Computed values

PET-OMat-S (machine-learned potential) run on TaTiSi2 (space group Cmmm), (100) surface plane, 5.4 Å slab finished: surface energy = 1.9 J m⁻²
LDA run on Zr2VN3 (space group P-3m1), (10-10) surface, 8.1 Å film (remark: doubtful: it includes the strain energy of another functional's geometry) finished: surface energy = 2.8 J m⁻²
PBEsol run on tetragonal tungsten silicide, (001) surface plane, 7.8 Å slab finished: surface energy = 2.7 J m⁻²
r²SCAN+rVV10 run on L12 AlFe3, (111) surface plane, 8.3 Å slab (remark: doubtful: it includes the strain energy of another functional's geometry) finished: surface energy = 2.5 J m⁻²
PBE+D4 run on InGaSb2 (space group Cm), (010) surface plane, 5.7 Å slab (remark: doubtful: it includes the strain energy of another functional's geometry) finished: surface energy = 0.5 J m⁻²
PBEsol run on Co3Fe2Ni (space group Pmm2), (110) surface plane, 6.0 Å slab finished: surface energy = 2.5 J m⁻²
SevenNet-l3i5 (machine-learned potential) run on MoCrAl (space group I4mm), (110) surface plane, 8.8 Å slab finished: surface energy = 1.9 J m⁻²
PET-OMat-S (machine-learned potential) run on 4H-ZnS (space group P63mc), (10-10) surface, 16.7 Å film finished: surface energy = 0.5 J m⁻²
LDA run on Ni2CuZn (space group Fm-3m), (110) surface plane, 8.0 Å slab (remark: doubtful: it includes the strain energy of another functional's geometry) finished: surface energy = 2.2 J m⁻²
revPBE run on TiWO5 (space group Pmn21), (100) surface plane, 7.6 Å slab (remark: doubtful: it includes the strain energy of another functional's geometry) finished: surface energy = 0.3 J m⁻²
PET-OMat-S (machine-learned potential) run on Sc2TaNbN4 (space group P-6m2), (11-20) surface plane, 6.2 Å slab finished: surface energy = 2.5 J m⁻²
PET-OMAD-S (machine-learned potential) run on MgAgAs-type ScAuSn, (110) surface plane, 4.5 Å slab finished: surface energy = 1.3 J m⁻²
PBE run on lanthanum copper oxyselenide (space group P4/nmm), (100) surface plane, 4.1 Å slab finished: surface energy = 0.6 J m⁻²
LAK run on Th2S3-type dititanium trioxide, (001) surface plane, 8.1 Å slab (remark: doubtful: it includes the strain energy of another functional's geometry) finished: surface energy = 2.2 J m⁻²
PET-MAD-S 1.6 (machine-learned potential) run on GaAl3PAs3 (space group R3m), (11-20) surface plane, 10.0 Å slab finished: surface energy = 0.8 J m⁻²
PBEsol run on AlGaN2 (space group R-3m), (10-10) surface plane, 4.3 Å slab (remark: doubtful: it includes the strain energy of another functional's geometry) finished: surface energy = 3.1 J m⁻²
r2SCAN run on L11 CuNi, (11-20) surface plane, 8.7 Å slab (remark: doubtful: it includes the strain energy of another functional's geometry) finished: surface energy = 2.3 J m⁻²
PBEsol run on Hf2NbN3 (space group Immm), (001) surface plane, 14.2 Å slab finished: surface energy = 3.0 J m⁻²
PBEsol run on RuIr (space group R-3m), (11-20) surface plane, 6.7 Å slab finished: surface energy = 3.4 J m⁻²
LDA run on beta-tin elemental silicon (space group I41/amd), (001) surface plane, 10.6 Å slab (remark: doubtful: it includes the strain energy of another functional's geometry) finished: surface energy = 1.0 J m⁻² [expt.: Si (Fd-3m): surface energy = 1.24 J/m² (single crystal, solid-vapour)]
r2SCAN run on w-boron nitride, (11-20) surface plane, 11.5 Å slab (remark: doubtful: it includes the strain energy of another functional's geometry) finished: surface energy = 2.4 J m⁻²
PBEsol run on C54 TiSi2 (space group Fddd), (001) surface, 17.0 Å film finished: surface energy = 2.1 J m⁻²
LDA run on orthorhombic MnP (space group Pnma), (001) surface, 11.7 Å film (remark: doubtful: it includes the strain energy of another functional's geometry) finished: surface energy = 2.5 J m⁻²
RPBE run on MgZnO2 (space group R3m), (11-20) surface, 9.7 Å film (remark: doubtful: it includes the strain energy of another functional's geometry) finished: surface energy = 1.0 J m⁻²